{"formula": "SiCl2F(ads) on HfSi(210) (Si-term., b < c < a)", "xc": "rev-vdW-DF2", "remark": "this method missed its lab check", "reaction energy of formation from gaseous HF, SiH4, HCl and H2 [eV]": -4.63}
{"formula": "wurtzite aluminum nitride", "case": "point defect Co_Al, most stable geometry for each charge state", "xc": "HSE06", "remark": "not checked against measurements", "charge-state +1 relaxation volume, Fermi level pinned to the valence band edge [Å³]": 1.2, "charge-state +1 relaxation volume, Fermi level pinned to the conduction band edge [Å³]": 8.2, "formation energy shift per percent of tensile biaxial (001) strain, q = +1, at EF = EV [meV/%]": 77, "rate of change of formation energy with axial tensile strain, stress applied along [100] only, charge +1, electron chemical potential at the valence band maximum [meV/%]": 27}
{"formula": "gas-phase conversion of In(CH3)3 to In(HCOO)(CH3)2 via protonolysis by HCOOH with release of CH4", "xc": "transition-state theory with Eckart tunneling on ωB97M-V//ωB97X-D3(BJ)", "remark": "this method missed its lab check on rates; overstated, as the saddle lies below the reactants", "log10 of the ratio of reaction rate to collision rate at 100 °C in the high-pressure limit": -2.3, "log10 of the ratio of reaction rate to collision rate at 200 °C in the high-pressure limit": -3.0, "log10 of the ratio of reaction rate to collision rate at 300 °C in the high-pressure limit": -3.4, "log10 of the ratio of reaction rate to collision rate at 400 °C in the high-pressure limit": -3.7}
{"formula": "gas-phase dissociative electron attachment e⁻ + SiH2(NEt2)2 → SiH(NEt2)2 + H⁻", "xc": "ωB97M-V//ωB97X-D3(BJ)", "remark": "not checked against measurements", "thermochemical onset at 0 K [eV]": 3.22}
{"formula": "decomposition of adsorbed SiH3SiH2SiH2 to adsorbed SiH2SiH2 and adsorbed SiH3 on Co/Si-terminated CoSi(100)", "xc": "RPBE//rev-vdW-DF2", "remark": "an adsorbate has partly split", "ETS − EIS, with the adsorbed reactant as initial state [eV]": 0.45}
{"formula": "diamond cubic silicon", "sg": "Fd-3m, #227", "case": "point defect Mo_Si, charge -1, spin 1/2, about D2d symmetry, nucleus: Si with 4 Si at 2.35 to 2.36 Å, 3.87 Å from the atom with the most spin, mean of 8 alike", "xc": "DD-PBE0 on HSE06 geometries", "remark": "the isotropic part lacks core polarization", "Fermi-contact hyperfine coupling a for silicon-29 [MHz]": -0.01, "²⁹Si anisotropic HFCC A_aniso (A∥ = A_iso + 2A_aniso) [MHz]": -0.82}
{"formula": "the reaction Pt(PF3)4(g) + 2 SiH3Cl(g) → PtSi(s) + 4 PF3(g) + SiCl2(g) + 3 H2(g)", "xc": "CCSD(T) with measured sublimation enthalpies and rev-vdW-DF2's formation energy of the solid", "reaction enthalpy at 298 K [eV]": 1.57}
{"formula": "disilicon dinitride oxide", "sg": "Cmc21, #36", "case": "point defect Ti_Si, charge -1, spin 1/2, about C1 symmetry, nucleus: Si with 1 O at 1.63 Å and 3 N at 1.67 to 1.74 Å, 3.02 Å from the atom with the most spin", "xc": "r²SCAN on HSE06 geometries", "Voronoi spin population of the atom [electrons]": 0.004}
{"formula": "thermal ALD of Ru on Ru(0001) from RuCl4, then H2O", "case": "doses: 10 Pa for 2 s then 100 Pa for 10 s, with 5 s purges", "xc": "a mean-field microkinetic model on optB88-vdW//rev-vdW-DF2 (worse than guessing on published processes)", "remark": "this model missed its lab check; no growth of Ru; that may be false, as this functional puts deposition too far uphill", "net Ru atom uptake per ALD cycle at 100 °C [atoms/nm²]": 0.00, "net Ru atom uptake per ALD cycle at 200 °C [atoms/nm²]": 0.091}
{"formula": "gas-phase dissociative ionization e⁻ + Ru(dmbd)(CO) → Ru(CO)⁺ + dmbd + 2 e⁻", "case": "dmbd: 2,3-dimethylbutadiene", "xc": "PBE0-D3(BJ)//ωB97X-D3(BJ)", "remark": "not checked against measurements", "thermochemical onset at 0 K [eV]": 10.25}
{"formula": "H adlayer on the Ir(211) surface", "case": "cell cross-section 1.09 nm^2", "xc": "rev-vdW-DF2", "φ (coverage 16.4 nm⁻²) [eV]": 5.34, "average net Bader charge on each adsorbate at 16.4 nm^-2 [e]": -0.11, "φ (coverage 20.1 nm⁻²) [eV]": 5.21, "average net Bader charge on each adsorbate at 20.1 nm^-2 [e]": -0.07, "φ (coverage 21.9 nm⁻²) [eV]": 5.22, "average net Bader charge on each adsorbate at 21.9 nm^-2 [e]": -0.06}
{"formula": "Mo(110) surface covered by half a monolayer of oxygen on triply coordinated sites in a (2×1) pattern", "case": "reaction RuO4 → RuO3* + O*, simulation cell cross-section 1.12 nm²", "xc": "r²SCAN+rVV10", "remark": "this method missed its lab check on barriers; a higher saddle may lie on the way; includes a rearrangement of the surface; other bonds change too; the adsorbed molecule has a nearly broken bond", "transition-state energy relative to the adsorbed state [eV]": 0.41}
{"formula": "a free-standing (110) film of 8 cation layers cut from monoclinic (P21/c) HfO2", "case": "with 1 × (O replaced by NH) on each face per 38 Å² cell", "xc": "one-shot HSE06 on r²SCAN+rVV10 orbitals and geometries", "remark": "not checked against measurements; sensitive to the arrangement of H; the k-mesh can miss a band edge", "ionisation energy I (mean of top and bottom faces) [eV]": 6.13, "E_vac − E_CBM averaged over both faces [eV]": 1.25, "calculated band gap (counting any surface states) [eV]": 4.9}
{"formula": "glassy Si4O5N2", "case": "one NH3 molecule, lowest-energy site in one cell, centered 2.17 Å from the nearest atom of the pristine glass, shortest contact N–Si 1.98 Å", "xc": "r²SCAN+rVV10", "remark": "not checked against measurements; a learned potential made the glass", "ΔE_sol (free gas → dissolved state, negative if exothermic) [eV]": -1.09, "E_sol(with ZPE) − E_sol(without ZPE) [eV]": 0.18}
{"formula": "CHCC* → CH* + C2* on Si-terminated CoSi2(111) with 16.1 preadsorbed Si atoms/nm²", "case": "cell cross-section 1.12 nm^2", "xc": "optB88-vdW//rev-vdW-DF2", "remark": "the same calculation in rev-vdW-DF2 missed its lab check on clean surfaces' barriers; the barrier may be too high, as the path starts above the reactants' lowest state; the surface itself rearranges; the products may have a lower form, or attract", "activation energy of the reverse reaction from the separately adsorbed products [eV]": 0.82}
{"formula": "bixbyite indium oxide", "sg": "Ia-3, #206", "case": "point defect Sc_In, charge +1, spin 1/2, on the In site with 6 O at a mean 2.19 Å, about C1 symmetry, nucleus: Sc with 6 O at 2.06 to 2.21 Å, part of the defect, 2.19 Å from the atom with the most spin", "xc": "HSE06", "remark": "transition-metal guests' couplings missed their lab check", "isotropic ⁴⁵Sc hyperfine coupling constant A_iso [MHz]": -16.8, "axial anisotropic part b of the scandium-45 hyperfine tensor (A∥ = a + 2b) [MHz]": -0.51}
{"formula": "tetragonal PbTiO3", "sg": "P4mm", "case": "F on O's site, on the 1b site with 1 Ti neighbours at a mean 1.76 Å", "xc": "r²SCAN", "number of unpaired electrons in the +1 charge state": 0.0, "number of unpaired electrons in the 0 charge state": 1}
{"formula": "IrAl (CsCl prototype), Σ3 (112)[1-10] symmetric tilt grain boundary, Al on Ir site", "case": "Γ = 1/0.88 nm⁻² (antisite atoms)", "xc": "RPBE", "remark": "not checked against measurements", "Rice-Wang change in work of separation per antisite atom, with the antisite atom at its most stable site on either fracture surface (negative = embrittling) [eV]": -1.87}
{"formula": "gas-phase dissociation GeMe3(acac)⁻ → GeMe3⁻ + acac", "case": "acac: acetylacetonato", "xc": "ωB97M-V//ωB97X-D3(BJ)", "remark": "not checked against measurements; the ion is at best metastable", "dissociation energy D_0 [eV]": 2.12}
{"formula": "extra Al atom in amorphous hydrogenated SiC (SiC:H) containing 42% H", "case": "EF halfway between the valence and conduction band edges", "xc": "r²SCAN", "remark": "not checked against measurements; the glass is a bond-switching model; no lower charge was tried", "energetically favored charge state [e]": 0.00}
{"formula": "ordered Na0.5Li2.5Sn2", "sg": "R3m, #160", "case": "after r2SCAN structural relaxation", "xc": "LAK + Boltzmann transport with a constant relaxation time", "remark": "the same calculation in r2SCAN missed its lab check on Hall coefficients for a constant mean free path", "ordinary low-field Hall coefficient RH for B ∥ a at 295 K (negative for electrons) [×10⁻¹⁰ m³/C]": -11.6, "low-field ordinary Hall coefficient RH at 295 K for B ∥ c [×10⁻¹⁰ m³/C]": -7.93, "directionally averaged low-field Hall coefficient R0 at T = 295 K [×10⁻¹⁰ m³/C]": -10.4}
{"formula": "low-density amorphous structure of InGaZnO4 at 5.24 grams per cubic centimetre", "case": "O atom (neighbours Ga at 1.75 Å (which has 4 O), Zn at 1.90 Å (4 O), In at 2.16 Å (4 O); 3.3 Å from the defect) at an O vacancy holding one H (charge -1; as H on metal; the missing O was bonded to 2 In and 2 Zn; nearest metals In at 1.7 Å, Zn at 1.8 Å, In at 2.1 Å, Zn at 2.3 Å and Ga at 3.4 Å)", "xc": "r²SCAN ΔSCF", "remark": "not checked against measurements; a learned potential made the glass; it may ionize in a larger cell; metals trap two of the electrons, and in HSE06 such forms are almost never as stable as charge +1; without the cell's charged background, about 0.2 eV higher per unit of positive charge", "O 1s BE shift vs. mean O BE of the defect-free film [eV]": -0.47}
{"formula": "gas-phase ion-pair formation e⁻ + PH2(SiMe3) → PH2⁻ + SiMe3⁺ + e⁻", "xc": "PBE0-D3(BJ)//ωB97X-D3(BJ)", "remark": "not checked against measurements", "thermochemical onset at 0 K [eV]": 8.23}
{"formula": "gas-phase protolysis NiCp2 + HCl → NiCpCl + CpH", "xc": "r²SCAN-D4//ωB97X-D3(BJ)", "remark": "the same calculation in ωB97M-V missed its lab check on transition metals' reaction enthalpies", "ΔHr(T = 298 K) [kJ mol⁻¹]": 14.9}